Calculated properties

clean (100)-oriented TiN surface, reaction SiMe2(C2H4CF3)(NMe2) → C7H15F3NSi* + H* (by C-H scission, on the surface's metal atoms; SiMe2(C2H4CF3)(NMe2) = (dimethylamino)dimethyl(3,3,3-trifluoropropyl)silane), in-plane cell area 1.16 nm² by rev-vdW-DF2//r2SCAN+rVV10 (remark: r2SCAN+rVV10 missed its lab check on barriers) => activation barrier (from the adsorbed state) 1.53 eV, transition-state energy (relative to the separated reactants) 0.43 eV
hydroxylated monoclinic HfO2(-111), with 2.3 terminal OH and 2.3 bridging OH per nm², reaction Ru(EtCp)2 → Ru(EtCp)* + EtCp* (Ru(EtCp)2 = bis(ethylcyclopentadienyl)ruthenium), 1.31 nm² cell by ωB97M-V//r2SCAN+rVV10 (remark: r2SCAN+rVV10 missed its lab check on barriers) => activation barrier (from the adsorbed state) 2.90 eV, transition-state energy (relative to the separated reactants) 1.69 eV
methylated amorphous SiO2 (a model of SiOCH), with 2.8 Si-CH3 and 1.4 OH per nm², carrying the product of O-H* + Mo(cht)(CO)3 → O-Mo(CO)3(cht·H)*, reaction Mo(CO)3(cht·H)* + H2 → MoH(CO)3* + cht·H2, in-plane cell area 1.45 nm² by optB88-vdW//r2SCAN+rVV10 (remark: not checked against measurements; a higher saddle may lie on the way; one patch of a glass that a learned potential made; the precursor's own reaction is doubtful; the slab may have a lower form) => activation barrier (from the adsorbed state) 1.06 eV, transition-state energy (relative to the separated reactants) 0.95 eV